Computed values

In3Ag4Na2(10-10) surface (#164)
functional: DFT (r2SCAN)
surface energy: 0.47 J/m2

AuSbS (#62)
functional: r²SCAN+rVV10
K0: 59 GPa

Zn4Rh2Li3 (#164), neutral vacancy on the lithium sublattice (V_Li), Li-rich
functional: DFT (r2SCAN)
formation energy: 1.09 eV

Ga2Te5 (I4/m)
functional: a fit to the RPA's screening (on r²SCAN's bands)
range-separation parameter of the model dielectric function: 1.16 Å⁻¹

6H-silicon carbide, substitutional antimony on the silicon site (Sb_Si)
functional: a hydrogen-like model (on r²SCAN's band mass)
remark: a hydrogen-like estimate
depth of the donor charge transition level from the CBM: 0.08 eV
energy separation between the deepest defect level and the nearest band edge: 0.08 eV

Sc2Cu2Sr3O5S2 (#139)
functional: hybrid DFT (HSE06)
theoretical min. direct gap: 3.05 eV
calculated density: 4.81 g/cm^3
decomposition energy (negative if stable): 25 meV per atom
experiment: optical gap 3.1 eV (polycrystal, direct, bulk sample)

AlNbNi2(110) surface (#225), no spin
functional: DFT (r2SCAN)
WF: 4.33 eV

Sc3LiO4 (#221)
functional: r²SCAN+rVV10
volume per atom: 10.3 Å3/atom